DFT results

Within SCAN, ordered HfW₀.₅Mo₀.₅Si₄ (No. 35) is found to have a mean atomic volume of 15 A^3/atom.
C₅Si₄Ti (No. 156) was studied in GFN1-xTB (tight binding), where its directional harmonic mean hole mass ⟨1/m_h*⟩⁻¹ equals 1.238 mₑ.
Within r²SCAN, Al₂InN₆Sc₃ (No. 38) is found to have a directional harmonic mean hole mass ⟨1/m_h*⟩⁻¹ of 0.438 mₑ.
FeMnNi₅Pt (No. 71) (+1% strain applied along the [001] axis) was studied in SevenNet-0 (machine-learned potential), where its mean atomic volume equals 12 A^3/atom.
Mo₃NbTaTi (No. 35) (under +1.5% shear between [001] and [010]) was studied in GGA-PBE, where its N(E) within ~0.2 eV of E_F equals 0.964 states/eV per atom.
Within GGA-PBE, ordered Hf₀.₅Zr₀.₅NbO₄ (No. 115) (biaxial ε_∥ = +3%, (001) plane) is found to have a mean atomic volume of 12 A^3/atom.
Within GGA-PBE, ordered Ba₀.₅Sr₀.₅TiO₃ (No. 6) (+3% strain applied along the [100] axis) is found to have a calculated energy band gap of 1.9 eV. Experiment gives Ba0.5Sr0.5TiO3 (alloy, Pm-3m) an optical gap of 3.05 eV (film, spin-coated at 5500 rpm on Si(100), annealed 850 C, reflectance Tauc plot).
Within PET-OMAD-S (machine-learned potential), AlAsB₂P₂ (No. 44) (-3% strain applied along the [010] axis) is found to have a strain energy of 8.206 meV atom⁻¹ and a uniaxial stress (+ tensile, − compressive) of -5.898 GPa.